Calculated properties

According to GGA-PBEsol, Al5Si (#12) has a theoretical density of 2.858 g/cm³, an average nearest-neighbor distance of 2.780 angstrom, a lattice parameter a of 12.07 angstrom, a conventional unit cell angle β of 103.7 deg and a ⟨d_NN⟩ (Si site, 12-fold coordination) of 2.800 angstrom.
At the GGA-PBE level, MoO6Te (#63) shows a theoretical density of 4.788 g/cm³, an average nearest-neighbor distance of 1.901 angstrom, a lattice parameter a of 7.625 angstrom, a length of lattice vector b of 10.78 angstrom, a lattice constant c of 5.393 angstrom and a ⟨d_NN⟩ (Te site, 5-fold coordination) of 1.909 angstrom.
According to GGA-PBEsol, CuMgO3Zn (#156) has a theoretical density of 4.807 g/cm³, an average nearest-neighbor distance of 1.949 angstrom, a lattice parameter a of 3.212 angstrom, a lattice constant c of 7.779 angstrom and a ⟨d_NN⟩ (Cu site, 4-fold coordination) of 1.956 angstrom.
According to GGA-PBEsol, HfZrGe2O8 (I-4m2) has a theoretical density of 6.475 g/cm³, an average nearest-neighbor distance of 1.810 angstrom, a lattice parameter a of 6.675 angstrom, a lattice constant c of 6.250 angstrom and a ⟨d_NN⟩ (Ge site, 4-fold coordination) of 1.749 angstrom.
In the lab, unstrained TiC (face centered cubic, Fm-3m) shows a density of 4.92 g/cm³. According to GGA-PBEsol, rock-salt TiC (Fm-3m) (+1% uniaxial strain along [001]) has a theoretical density of 4.978 g/cm³, an average nearest-neighbor distance of 2.145 angstrom, a minimum first-shell distance around Ti of 2.145 angstrom, a maximum first-shell bond length around titanium of 2.170 angstrom and an average Poisson strain of -0.181 %.
According to GGA-PBE, Mg5Se2Te3 (#8) has a theoretical density of 3.525 g/cm³, an average nearest-neighbor distance of 2.665 angstrom, a lattice parameter a of 14.79 angstrom, a length of lattice vector b of 4.456 angstrom, a lattice constant c of 10.91 angstrom and a conventional unit cell angle β of 119.8 deg.
According to r2SCAN+D3(BJ), As2B4GaN3 (#8) has a theoretical density of 3.745 g/cm³, an average nearest-neighbor distance of 1.594 angstrom, a lattice parameter a of 7.962 angstrom, a length of lattice vector b of 7.026 angstrom, a lattice constant c of 5.081 angstrom and a conventional unit cell angle β of 108.0 deg.
At the GGA-PBE level, GeAs2S2Te2 (Imm2) shows a theoretical density of 4.699 g/cm³, an average nearest-neighbor distance of 2.485 angstrom, a lattice parameter a of 5.404 angstrom, a length of lattice vector b of 5.709 angstrom, a lattice constant c of 12.41 angstrom and an average distance from the As site to its first coordination shell of 2.776 angstrom.
At the GGA-PBE level, BaO9Sr2Zr3 (#65) shows a theoretical density of 5.475 g/cm³, an average nearest-neighbor distance of 2.256 angstrom, a lattice parameter a of 5.937 angstrom, a length of lattice vector b of 17.79 angstrom, a lattice constant c of 4.195 angstrom and a ⟨d_NN⟩ (Zr site, 6-fold coordination) of 2.098 angstrom.
At the PBE+D3(BJ) level, S3Te3Y4 (#160) shows a theoretical density of 4.987 g/cm³, an average nearest-neighbor distance of 2.854 angstrom, a lattice parameter a of 4.085 angstrom, a lattice constant c of 57.68 angstrom and a ⟨d_NN⟩ (Y site, 6-fold coordination) of 2.882 angstrom.
At the GGA-PBE level, CuAu-ordered GaInSb2 (#115) shows a theoretical density of 5.353 g/cm³, an average nearest-neighbor distance of 2.754 angstrom, a lattice parameter a of 4.540 angstrom, a lattice constant c of 6.444 angstrom and a ⟨d_NN⟩ (Sb site, 4-fold coordination) of 2.785 angstrom.
As measured, HgS (F-43m) has a density of 7.73 g/cm³ (cubic, black, 293 K) and a = 5.852 Å (sphalerite, 298 K). At the GGA-PBEsol level, β-HgS shows a theoretical density of 7.566 g/cm³, an average nearest-neighbor distance of 2.550 angstrom, a lattice parameter a of 5.889 angstrom and a ⟨d_NN⟩ (S site, 4-fold coordination) of 2.550 angstrom.
As measured, HgO4S (Pmn21) has a density of 6.47 g/cm³. At the GGA-PBEsol level, HgO4S (#216) shows a theoretical density of 3.294 g/cm³, an average nearest-neighbor distance of 1.594 angstrom, a lattice parameter a of 8.426 angstrom and a ⟨d_NN⟩ (Hg site, 4-fold coordination) of 2.170 angstrom.
Measurements on unstrained La2O7Zr2 (Fd-3m) find a density of 6.05 g/cm³. At the r²SCAN level, pyrochlore-type La2O7Zr2 (uniaxial strain ∥ [001]: +1.5%) shows a theoretical density of 5.976 g/cm³, an average nearest-neighbor distance of 2.173 angstrom, a minimum first-shell distance around O of 2.104 angstrom, a maximum first-shell bond length around oxygen of 2.346 angstrom and an average Poisson strain of -0.421 %.
Experimentally, S (amorphous) has a density of 2.046 g/cm³. At the PBE+D3(BJ) level, S (#154) shows a theoretical density of 2.283 g/cm³, an average nearest-neighbor distance of 2.088 angstrom, a lattice constant c of 4.432 angstrom and a shortest interatomic distance involving S of 2.088 angstrom.
According to GGA-PBE, Ge2NiSi2Ta (#22) has a theoretical density of 8.150 g/cm³, an average nearest-neighbor distance of 2.700 angstrom, a lattice parameter a of 4.718 angstrom, a length of lattice vector b of 8.166 angstrom, a lattice constant c of 9.331 angstrom and a ⟨d_NN⟩ (Ta site, 10-fold coordination) of 2.715 angstrom.
As measured, unstrained HfN (cubic, Fm-3m) has a density of 13.7 g/cm³ (approximate). According to GGA-PBEsol, HfN (#216) ((001) biaxial strain, ε = +2.4%) has a theoretical density of 10.84 g/cm³, an average nearest-neighbor distance of 2.125 angstrom, a minimum first-shell distance around Hf of 2.125 angstrom, a maximum first-shell bond length around hafnium of 2.125 angstrom and a (001) out-of-plane strain of -2.423 %.
In the lab, Co2MgO4 (Fd-3m) shows a = 8.13 Å (H1_1 (spinel type), diffraction). At the GGA-PBE level, spinel Co2MgO4 (I41/amd symmetry prior to optimization) shows a theoretical density of 5.031 g/cm³, an average nearest-neighbor distance of 1.936 angstrom, a lattice parameter a of 8.165 angstrom and a shortest interatomic distance involving Co of 1.930 angstrom.
In the lab, B2Ta (P6/mmm) shows a density of 12.6 g/cm³ (298 K) and a = 3.088 Å (AlB2 type, X-ray diffraction). According to r²SCAN, AlB2-type B2Ta has a theoretical density of 12.27 g/cm³, an average nearest-neighbor distance of 2.002 angstrom, a lattice parameter a of 3.094 angstrom, a lattice constant c of 3.308 angstrom and a ⟨d_NN⟩ (Ta site, 12-fold coordination) of 2.434 angstrom.
At the GGA-PBE level, C2TiW (#166) shows a theoretical density of 10.28 g/cm³, an average nearest-neighbor distance of 2.170 angstrom, a lattice parameter a of 3.068 angstrom, a lattice constant c of 30.41 angstrom and a ⟨d_NN⟩ (W site, 6-fold coordination) of 2.185 angstrom.
At the rev-vdW-DF2 level, Cd2SSe (#129) shows a theoretical density of 6.404 g/cm³, an average nearest-neighbor distance of 2.722 angstrom, a lattice parameter a of 3.950 angstrom, a lattice constant c of 11.16 angstrom and a ⟨d_NN⟩ (Cd site, 3-fold coordination) of 2.765 angstrom.
According to rev-vdW-DF2, BiMnTe3 (#12) has a theoretical density of 7.177 g/cm³, an average nearest-neighbor distance of 2.760 angstrom, a lattice parameter a of 7.323 angstrom, a length of lattice vector b of 12.53 angstrom, a lattice constant c of 6.833 angstrom and a conventional unit cell angle β of 107.3 deg.
According to GGA-PBE, CrKO2 (#12) has a theoretical density of 4.172 g/cm³, an average nearest-neighbor distance of 2.198 angstrom, a lattice parameter a of 5.298 angstrom, a length of lattice vector b of 3.092 angstrom, a lattice constant c of 6.246 angstrom and a conventional unit cell angle β of 106.7 deg.
According to GGA-PBE, SiTa (#225) has a theoretical density of 10.13 g/cm³, an average nearest-neighbor distance of 2.578 angstrom, a lattice parameter a of 5.156 angstrom and a ⟨d_NN⟩ (Si site, 6-fold coordination) of 2.578 angstrom.